| formula | case | functional | remark | shortest O–Zn bond [Å] | maximum bond distance r$_{max}$(O–Zn) [Å] | bond length between surface O and adsorbate Sn [Å] |
|---|---|---|---|---|---|---|
| bare wurtzite ZnO(10-10) | surface O atom (bonded to 3 Zn, and to Sn of the adsorbate; 0.2 Å above the adsorbate-free surface's top heavy atom) beside the adsorbed product of the step Sn(NMe2)4 → Sn(NMe2)3* + NMe2*, coverage 0.75 per nm² | r²SCAN+rVV10 | the product may have lower forms | 2.01 | 2.20 | 2.09 |